Simulation summary

DFT-PBEsol gives AuAsO2 [#11] (remark: doubtful) a static dielectric constant of 27.9. DFT-PBEsol gives YAlF6 [#225] (+1.5% biaxial strain in the (001) plane) a static dielectric constant of 5.6. DFT-PBEsol predicts that Al5P2AsN2 [#119] (at 6 GPa) has a static dielectric constant of 12.4. DFT-r2SCAN predicts that wurtzite CdS (+2% uniaxial strain along [0001]) has a static dielectric constant of 9.0. Measurements on unstrained CdS (P63mc) find a static permittivity of 9.02 (single crystal, 300 K, component for shear acoustic mode). DFT-PBEsol predicts that Lu3Y2GaN6 [#187] (on the lattice of Sc3Y2GaN6) (remark: doubtful) has a static dielectric constant of 26.0. DFT-r2SCAN predicts that KBa2O6At [#148] has a static dielectric constant of 13.2. DFT-r2SCAN gives SrLaPSe [#160] (-0.8% biaxial strain in the (0001) plane) a static dielectric constant of 17.9. DFT-PBEsol gives CsNaSe [P4/nmm] a static dielectric constant of 9.1.